Cu-Al compound CuAl2 in I4/mcm, free-standing (110) slab, 3.11 nm thick,, 29 atomic layers, Al termination on both faces, as-cut d_12 = 1.35 Å to the subsurface Al layer, ordered O overlayer on the top face, coverage 4.9 atoms nm⁻², T = 300 K, I ∥ [001], atomic-sphere projection by r2SCAN → relative surface-state contribution to the ballistic conductance (states with over 75% weight within 5 Å of the surface) 1 %